Computed values

According to r²SCAN+rVV10, the band of the wag of NH2 bonded to two Mo (one mode per cell) at the reacting site after the step NH3 → NH2* + H* (NH3 dissociates at a bond to H) on bare (110)-oriented Mo (1.1 nm² cell) (remark: such values missed their lab check in r2SCAN+rVV10; the product may have lower forms) has a harmonic vibrational frequency of 704 cm^-1 and a harmonic band position after H → D exchange of 542 cm^-1.
According to ωB97M-V/SMD//B3LYP-D4, aqueous-phase Si–O bond scission by HF + H₃O⁺ in the SiO₂ model cluster Si(OH)₃-OSi(OH)₃ (3 further explicit waters, etchant at 1 mol/L, its parts already together, associative path) (remark: this method missed its lab check) has an E_el(INT3, adduct) − E_el(separated reactants) of -55.2 kJ mol⁻¹, a ΔE_elec of TS4 (Si–O cleavage) vs. separated reactants of -50.1 kJ mol⁻¹ and an E_elec(PC) rel. to isolated reactants of -69.1 kJ mol⁻¹.
At the HISS level, N_O+H near the a-SiO₂/a-InGaZnO₄ interface (model 2) (1.5 Å into the amorphous InGaZnO4 from interface 1) (remark: one site in one model; the passivant doesn't stay bonded at the defect; a nearby site is lower; a lower state of another sort isn't counted; includes a wider rearrangement of the stack; an unsure charge correction; its depth differs with its charge; not checked against measurements) shows a binding energy of H relative to a free H atom (positive if bound), Fermi level at midgap of amorphous InGaZnO₄ of 4.86 eV.
According to rev-vdW-DF2, an adlayer of TiCp on Si-terminated C54-TiSi2(111) (1.82 nm² cell) has a Φ(θ = 0.6 nm⁻²) of 4.40 eV, a mean Bader charge per adsorbate at 0.6 per nm² of 0.81 e, a Φ(θ = 1.1 nm⁻²) of 4.25 eV, a mean Bader charge per adsorbate at 1.1 per nm² of 0.79 e, a Φ(θ = 1.7 nm⁻²) of 4.16 eV and a mean Bader charge per adsorbate at 1.7 per nm² of 0.77 e.
At the LAK on r²SCAN geometries level, a Ga atom (bonded to 4 O at 1.83 to 1.91 Å) in amorphous oxide with a metal composition of In:Ga:Zn = 1:3:2 (defect-free, quenched sample 5) (remark: such values missed their lab check; a learned potential made the glass; the sign means little, as η is near 1) shows a NQCC C_Q for Ga-71 of -11.3 MHz.
According to HSE06//r²SCAN+rVV10, the reaction O(surface) + F2(g) → 2 F(surface) + 1/2 O2(g) on MgO(100), initially unterminated, after 8.5 O/nm² were exchanged for 2 F each (1.41 nm² cell) (remark: not checked against measurements; a rebuilt layer, which a real surface needn't reach) has an average reaction energy from zero to this coverage of -5.40 eV.
According to harmonic transition-state theory on optB88-vdW//rev-vdW-DF2, CH₂CO(ads) → CHCO(ads) + H(ads) on the Co(0001) surface (remark: the same calculation in rev-vdW-DF2 missed its lab check on barriers) has a log10 k_fwd (s⁻¹) at 200 °C of 9.7, a log10 k_fwd (s⁻¹) at 300 °C of 10.3, a log10 k_fwd (s⁻¹) at 400 °C of 10.8, a log10 k_b (s⁻¹ per site, unit coverages) at 300 °C of 5.6 and a common logarithm of the reaction probability per molecule striking the surface from the gas at 300 °C of 0.0.
At the DFT-r2SCAN level, an O atom (bonded to 2 In and 1 Ga; 3.95 Å from the defect) at an O vacancy holding one H (charge +1; as H on metal; the missing O was bonded to 4 In; nearest metals In at 2.2 Å, In at 2.3 Å, In at 2.4 Å, In at 2.5 Å and In at 3.7 Å) in a-InGaO (In:Ga = 1:1) (remark: not checked against measurements; a learned potential made the glass; without the cell's charged background, about 0.2 eV higher per unit of positive charge; with the core hole its sign may differ) shows an initial-state O 1s core-level shift (CLS) from the mean O binding energy in the defect-free film of -0.30 eV and an initial-state chemical shift of the O 1s XPS binding energy from the same atom's defect-free value of -0.01 eV.
At the DFT-PBEsol level, a perovskite (SrTiO₃)_8 cell with 1 H inserted interstitially and Sc occupying 1 of the Ti positions (lowest arrangement found, stress-free, space group P1, pseudocubic axes a ≤ b ≤ c) (remark: the same calculation in r2SCAN+rVV10 missed its lab check; the cell is polar, so this may be a frozen ferroelectric's response; its symmetry isn't settled; omits the quantum motion that keeps real SrTiO3 non-polar) shows a soft-mode frequency along the a axis of 98 cm^-1, a soft-mode frequency along the b axis of 41 cm^-1, a frequency of the c-polarised soft phonon of 146 cm^-1, a relative contribution of the soft mode to the lattice dielectric constant along a of 0.27, a fraction of the b-axis ionic permittivity due to the soft mode of 0.43 and a fraction of the c-axis ionic permittivity due to the soft mode of 0.12.
At the DFT-HSE06 level, an Alᵢ center in diamond cubic Si in Fd3̄m, No. 227 (charge +1) (remark: from a small supercell, whose images affect the defect strongly) shows a separation between the aluminum atom and each of its 4 nearest silicon atoms of 2.48 angstrom, an Al–Si stretching force constant for the 4 nearest Si neighbors of 5.3 eV/Å², an Al–Si distance (5th to 10th nearest Si atoms) of 2.75 angstrom and a k_stretch(Al–Si) for the 5th–10th nearest Si of 2.0 eV/Å².
At the LAK on r²SCAN geometries level, an O atom (bonded to 4 In; 3.74 Å from the defect) at an O vacancy (charge 0; the missing O was bonded to 3 In and 1 Ga; nearest metals In at 1.9 Å, In at 2.2 Å, In at 2.5 Å, Ga at 3.1 Å and Ga at 3.5 Å) in amorphous In-Ga oxide (In:Ga = 3:1) (remark: such values missed their lab check; a learned potential made the glass; it may ionize in a larger cell; includes a lasting rearrangement of the glass; the sign means little, as η is near 1) shows an oxygen-17 quadrupolar coupling C_Q of 2.19 MHz.
According to HISS, V_O defect in amorphous In-Ga-Zn oxide, In/Ga/Zn = 3/2/1 (174-atom sample no. 6) (remark: a learned potential made the glass; not checked against measurements; the highest saddle's energy is only estimated) has a macroscopic migration barrier, highest saddle on the easiest long-range path minus deepest-site energy, q = +2 of 1.58 eV.